DFT results

Q: What does HISS give for O-vacancy defect near the interface of an amorphous SiO₂ film on amorphous InGaZnO₄ (1.5 Å into the amorphous SiO2 from interface 2, at a site bonded to 2 Si) (remark: one site in one model; one charge is only metastable; includes a wider rearrangement of the stack; not converged with the cell's size; the same calculation in HSE06 missed its lab check)?
A: The transition level above valence band of amorphous InGaZnO4 (+2/+1) is 5.52 eV.

Task: estimate the TASK result for a single oxygen vacancy with an added NH unit near the amorphous Al₂O₃/amorphous InGaZnO₄ heterointerface (1.5 Å into the amorphous InGaZnO4 from interface 1) (remark: one site in one model; the glass itself may hold the carrier; the same calculation in HSE06 missed its lab check).
Answer: transition level above valence band of amorphous InGaZnO4 (+2/0) 0.72 eV